Computed values

Fe3Rh4Zn [Pmmm, orthorhombic] was studied in r²SCAN, where its mean Bader charge (Fe) equals 0.71 e, its mean Bader charge (Rh) equals -0.63 e and its mean Bader charge (Zn) equals 0.42 e. Within r²SCAN, MoMnFe2 [F-43m, cubic] is found to have a mean Bader charge (Mo) of 0.19 e, a mean Bader charge (Mn) of 0.04 e and a mean Bader charge (Fe) of -0.12 e. ZrPdSi [Pnma, orthorhombic] was studied in r²SCAN, where its mean Bader charge (Zr) equals 1.60 e, its mean Bader charge (Pd) equals -0.95 e and its mean Bader charge (Si) equals -0.65 e. Pd2SnAs [P21/c] was studied in r²SCAN, where its mean Bader charge (Pd) equals -0.32 e, its mean Bader charge (Sn) equals 0.64 e and its mean Bader charge (As) equals 0.00 e.